r2SCAN on HSE06 geometries predicts that a barium–tungsten defect pair (BaHf–WHf) in monoclinic hafnium oxide (P21/c, No. 14) (charge -2, spin 1, about C1 symmetry, nucleus: Hf with 7 O at 2.04 to 2.24 Å, 3.35 Å from the atom with the most spin) has a Voronoi spin population of the atom of 0.007 electrons.